DFT results

r2SCAN+rVV10 shifted to the HSE06 gap predicts that ordered Ca3Sb1.5P0.5 in #14 has a calculated absorption onset energy minus bandgap of 0.37 eV, a direct optical absorption onset E_onset at 10 μm⁻¹ of 2.11 eV, an optical absorption coefficient for vertical transitions at a wavelength of 589 nm of 9.2 per μm and a maximum theoretical PV efficiency for a 0.5-micrometer-thick absorber (direct absorption only) of 20.5 %.
DFT (r2SCAN) gives Aurivillius-phase Bi2O9W2 in #60 an average Bader volume of Bi of 18.2 Å^3, an average Bader volume of W of 9.0 Å^3 and an average Bader volume of O of 13.5 Å^3.